First-principles data

| Formula | Symmetry | Case | Functional | Remark | Result |
|---|---|---|---|---|---|
| rhombohedral lutetium(III) selenide | R$\bar{3}$c | - | DFT-HSE06 | - | E$_f$ -2.04 eV/atom |
| orthorhombic GaY$_4$As$_5$ | Imm2 | - | AM05 | doubtful | directional harmonic mean hole mass ⟨1/m$_h$*⟩⁻¹ 1.724 m_0 |
| AgAcPb2Se4 | I4/mmm | - | DFT-PBEsol | - | directional harmonic mean hole mass ⟨1/m$_h$*⟩⁻¹ 0.102 m_0; G$_{VRH}$ 22.34 GPa; modulus of elasticity (Hill average) 59.16 GPa; elastic stiffness c11 133.5 GPa; elastic stiffness c12 18.01 GPa |
| monoclinic AlInSc$_2$N$_4$ | Pm | +1.5% biaxial strain parallel to (010), zero out-of-plane strain | GW (G0W0 from HSE06) | - | computed electronic band gap 2.97 eV |
| monoclinic Cd$_3$PbS$_4$ | Cm | +3% biaxial strain parallel to (100) | DFT-PBEsol | without LO-TO splitting | highest phonon wavenumber at q = 0 (without LO–TO splitting) 297 cm⁻¹ |
| cubic InPd$_2$Zn | Fm$\bar{3}$m | - | PET-OMat-S (machine-learned potential) | - | E$_f$ -0.51 eV/atom |
| tetragonal GaAgZn$_2$ | P4/mmm | - | PET-OMat-S (machine-learned potential) | - | E$_f$ 0.00 eV/atom |
| hexagonal ordered Ta$_{0.2}$Nb$_{0.8}$N | P$\bar{6}$m2 | - | DFT-HSE06 | - | volume per atom 10.7 A^3/atom |
| MgIn2GeN4 | I-42m | - | SevenNet-l3i5 (machine-learned potential) | - | bulk modulus B$_0$ 135 GPa |
| LaHf2Hg3In6 | C2/m | - | DFT-r2SCAN | without LO-TO splitting | highest phonon wavenumber at q = 0 (without LO–TO splitting) 183 cm⁻¹ |
| rhombohedral HgPbSe$_2$ | R3m | - | r2SCAN+rVV10 | - | density 7.255 g/cm^3; average nearest-neighbor distance 2.703 Å; lattice constant a 4.325 Å; mean distance between the lead site and the 4 closest atoms 2.906 Å |
| rhombohedral Al$_2$Ga$_3$PAs$_4$ | R3m | uniaxially strained by -1.6% along [11$\bar{2}$0] | PET-OMat-S+D3(BJ) (machine-learned potential) | without LO-TO splitting | highest phonon wavenumber at q = 0 (without LO–TO splitting) 384 cm⁻¹ |
| tetragonal sodium tellurate | I$\bar{4}$2m | - | r2SCAN+D3(BJ)-ATM | - | computed lowest direct band-gap energy E$_{dir}$ 3.719 eV |
| orthorhombic Y$_3$SbSe$_2$ | Immm | - | DFT-PBEsol | - | E$_f$ -1.64 eV/atom |
| ZnZr3O | Pm-3m | - | PBEsol+U | - | volume per atom 16.8 A^3/atom |
| tetragonal Cu$_2$BiLaO$_2$Te$_2$ | P4mm | - | DFT-HSE06 | - | computed electronic band gap 0.68 eV |